| Compound | Space group | Case | Method | Remark | Result |
|---|---|---|---|---|---|
| I41/amd CaCrO4(100) on C2/m As2Te3(001) | - | - | r2SCAN+rVV10 with HSE06 band edges | - | valence-band edge of the film above that of the substrate -3.24 eV; conduction-band edge of the film above that of the substrate -0.350 eV |
| P63/mmc C(0001) on P4/mcc NbTe4(100) | - | - | r2SCAN+rVV10 | - | W$_{sep}$ 0.274 J m-2; shortest distance across the interface 3.57 Å; contact potential -0.473 eV |
| P63mc ZnO(0001)A on Cmc21 Ag2GeS3(010) | - | - | r2SCAN+rVV10 with HSE06 band edges | - | valence-band edge of the film above that of the substrate -1.47 eV; conduction-band edge of the film above that of the substrate -0.571 eV |
| Fm-3m LiI(110) on Pm-3m K3AuO(110) | - | - | r2SCAN+rVV10 with HSE06 band edges | - | valence-band edge of the film above that of the substrate -2.10 eV; conduction-band edge of the film above that of the substrate 1.46 eV |
| cubic ZnS (110) deposited on HfSe$_3$ (001) | - | - | r2SCAN+rVV10 with HSE06 band edges | - | valence-band edge of the film above that of the substrate -0.410 eV; conduction-band edge of the film above that of the substrate 2.17 eV |
| La$_2$BiO$_2$ (103) on a Rb$_2$O (111) substrate | - | - | r2SCAN+rVV10 with HSE06 band edges | this method failed a lab check: a barrier's change between two metals on one substrate | n-type Schottky barrier 2.02 eV; p-type Schottky barrier 0.728 eV |
| Im-3m W(100) on Fm-3m RbH(100) | - | - | r2SCAN+rVV10 | this method failed a lab check: work of separation | W$_{sep}$ 1.05 J m-2 |
| Fm-3m SrF2(111) on P-3m1 HfS2(0001), fit 2 | - | - | r2SCAN+rVV10 with HSE06 band edges | - | valence-band edge of the film above that of the substrate -2.62 eV; conduction-band edge of the film above that of the substrate 4.61 eV |
| Hf$_3$ZnN | Pm-3m, #221 | (310) face | DFT (r2SCAN) | - | electron work function 3.69 eV |
| C2/c Ba2ZnO3(010) on P-3m1 Ba3MgNb2O9(10-12) | - | - | r2SCAN+rVV10 with HSE06 band edges | - | valence-band edge of the film above that of the substrate 2.35 eV; conduction-band edge of the film above that of the substrate 2.56 eV |
| NaCl (110) deposited on ZnF$_2$ (110), coincidence cell 2 | - | - | r2SCAN+rVV10 with HSE06 band edges | - | valence-band edge of the film above that of the substrate 1.47 eV; conduction-band edge of the film above that of the substrate 2.00 eV |
| Ti2GaN | P63/mmc | - | DFT (r2SCAN) | - | shear elastic modulus 121 GPa; modulus of elasticity 294 GPa |
| ErNiSb (100) covered by MgO (100) | - | - | r2SCAN+rVV10 | - | W$_{sep}$ 0.806 J m-2; shortest distance across the interface 2.00 Å; interface dipole Δ -1.38 eV |
| NaBr (100) covered by BiOI (001) | - | - | r2SCAN+rVV10 | - | W$_{sep}$ 0.260 J m-2; shortest distance across the interface 3.27 Å; interface dipole Δ 0.0350 eV |
| β-Ga$_{1.75}$In$_{0.25}$O$_3$/β-Ga$_{1.75}$Al$_{0.25}$O$_3$, strained to β-Ga$_2$O$_3$ (010) | - | - | a dielectric-dependent hybrid + SOC | this method failed a lab check: barrier for holes | valence-band edge of the first layer above that of the second layer -0.0647 eV |
| Fm-3m SrF2(111) on Pm-3m KZnF3(100), fit 4 | - | - | r2SCAN+rVV10 | - | W$_{sep}$ 0.509 J m-2; shortest distance across the interface 2.09 Å; interface dipole Δ -0.762 eV |